At the HSE06 level, an O vacancy with added S near the interface of monoclinic HfO2(001) on amorphous SiO2 (0.2 Å into the monoclinic HfO2 from interface 1) (remark: one site in one model; the defect moves or rebonds away from this site; not checked against measurements) shows a passivation reaction energy (negative if exothermic) exchanging atoms with orthorhombic S8 (Fermi level at mid-gap of monoclinic HfO2) of 1.31 eV and a passivation reaction energy (negative if exothermic) from H2S, releasing H2 (Fermi level at mid-gap of monoclinic HfO2) of 1.74 eV.
According to r²SCAN, an O vacancy with added S near the interface of amorphous SiO2 on amorphous InGaZnO4 (0.8 Å into the amorphous InGaZnO4 from interface 1) (remark: one site in one model; a lower structure may be missing; the passivant doesn't stay bonded at the defect; includes a wider rearrangement of the stack; an unsure charge correction; its depth differs with its charge; not checked against measurements) has a reaction energy of passivation against elemental orthorhombic S8 (negative if exothermic), EF at gap center of a-InGaZnO4 of -1.89 eV and a ΔE_rxn for passivation from H2S releasing H2 (exothermic negative), at mid-gap EF of amorphous InGaZnO4 of -1.61 eV.
According to r²SCAN, a Si dangling bond (backed by three Si, a model of the Pb1 centre) with added S near the interface of Si4O5N2 layer on Si(001) (1.1 Å on the silicon side of interface no. 2) (remark: one site in one model; the site was built around H, so may be tight; a lower structure may be missing; the passivant also bonds to other atoms; not checked against measurements) has a passivation reaction energy (negative if exothermic) exchanging atoms with orthorhombic S8 (Fermi level at mid-gap of Si) of 0.19 eV and a H2S-based passivation reaction energy with H2 by-product (negative if exothermic), Fermi energy at mid-gap of silicon of 0.47 eV.